[optB88-vdW on rev-vdW-DF2 geometries] hydroxylated (0001) surface of α-Al₂O₃ with a bridging OH coverage of 15.3 per nm², ordered monolayer of the silanetriol C6H8O3Si (O-H* + R-Si(OH)3 → O-Si(OH)2R* + H2O, R = phenyl) (remark: this kind of calculation missed its lab check; the silanes aren't cross-linked): packing density with the lower energy per molecule (3.41 vs. 5.11) = 3.41 molecules/nm²
[optB88-vdW on rev-vdW-DF2 geometries] bare wurtzite ZnO(10-10), ordered monolayer of the thiol C4H10S (R-SH → RS* + H*, R = butyl, H* on a surface anion) (remark: this kind of calculation missed its lab check): molecular areal density of lowest energy per molecule (candidates 2.98, 3.98 and 4.47) = 2.98 molecules/nm²
[BEEF-vdW on rev-vdW-DF2 geometries] bare monoclinic HfO2(001), ordered monolayer of the carboxylic acid C11H5F17O2 (R-COOH → RCOO* + H*, R = 1H,1H,2H,2H-perfluorodecyl, H* on a surface anion) (remark: this kind of calculation missed its lab check; at one density or more, includes a rearrangement of the surface): molecular areal density of lowest energy per molecule (candidates 1.9, 2.53 and 3.79) = 1.90 molecules/nm²
[r2SCAN+rVV10 on rev-vdW-DF2 geometries] clean Cu(111), ordered monolayer of the thiol C11H25NS (R-SH → RS* + ½ H2, R = 11-aminoundecyl) (remark: this kind of calculation missed its lab check; without the metal adatoms that real thiolates bind): molecular areal density of lowest energy per molecule (candidates 3.64, 4.55 and 5.21) = 3.64 molecules/nm²
[r2SCAN+rVV10 on rev-vdW-DF2 geometries] bare W(110), ordered monolayer of the alcohol C8H18O (R-OH → RO* + ½ H2, R = octyl) (remark: this kind of calculation missed its lab check): molecular areal density of lowest energy per molecule (candidates 3.54, 4.04 and 4.72) = 3.54 molecules/nm²
[BEEF-vdW on rev-vdW-DF2 geometries] pristine (111) face of Cu₂O, ordered monolayer of the thiol C10H5F17S (R-SH → RS* + H*, R = 1H,1H,2H,2H-perfluorodecyl, H* on a surface anion) (remark: this kind of calculation missed its lab check; a non-stoichiometric surface may be more stable; at one density or more, includes a rearrangement of the surface): molecular areal density of lowest energy per molecule (candidates 1.61, 2.15 and 3.23) = 1.61 molecules/nm²
[optB88-vdW on rev-vdW-DF2 geometries] pristine m-WO₃(001), ordered monolayer of the thiol C11H22S (R-SH → RS* + H*, R = undec-10-enyl, H* on a surface anion) (remark: this kind of calculation missed its lab check; at one density or more, protons moved, so the layer isn't quite the equation's product): packing density with the lower energy per molecule (1.84 vs. 3.69) = 3.69 molecules/nm²
[BEEF-vdW on rev-vdW-DF2 geometries] silanol-terminated alpha-quartz SiO₂(0001) (9.7 OH nm⁻², all geminal), ordered monolayer of the silanetriol C11H24O3Si (O-H* + R-Si(OH)3 → O-Si(OH)2R* + H2O, R = undec-10-enyl) (remark: this kind of calculation missed its lab check; the silanes aren't cross-linked; at one density or more, includes a rearrangement of the surface): packing density with the lower energy per molecule (3.25 vs. 4.87) = 3.25 molecules/nm²